Computed values

compound & symmetry & case & theory & remark & lattice thermal conductivity along the a axis within a single 100 nm grain [W/m-K] & lattice thermal conductivity along the b axis within a single 100 nm grain [W/m-K] & lattice thermal conductivity along the c axis within a single 100 nm grain [W/m-K] \\
\hline
Hf$_{5}$Si$_{4}$ & #92 & at T = 300 K & r²SCAN & metallic, and in good metals electrons carry most of the heat; the lattice part leaves out scattering by electrons, so may be too high & 4.3 & 4.3 & 3.6 \\
KScS$_{2}$ & #166 & at T = 300 K & r²SCAN & - & 5.7 & 5.7 & 2.9 \\
WMo$_{3}$Te$_{4}$S$_{4}$ & #187 & at T = 300 K & r²SCAN+rVV10 & metallic, and in good metals electrons carry most of the heat; the lattice part leaves out scattering by electrons, so may be too high & 22 & 22 & 0.27 \\
Ag2ScGaS4 & I-4 & at 300 K & r²SCAN & - & 0.57 & 0.57 & 0.50 \\
BaSrMg$_{2}$Si$_{2}$ & #99 & at T = 300 K & r²SCAN & metallic, and in good metals electrons carry most of the heat; the lattice part leaves out scattering by electrons, so may be too high & 2.7 & 2.7 & 1.4 \\
CrZrSbO$_{6}$ & #102 & at T = 300 K & r²SCAN+U & - & 9.5 & 9.5 & 8.8 \\
ZnGeSe$_{2}$ & #156 & at T = 300 K & r²SCAN+rVV10 & - & 2.9 & 2.9 & 1.5 \\
Zn4BeS5 & I-4m2 & at 300 K & r²SCAN & - & 8.5 & 8.5 & 4.1 \\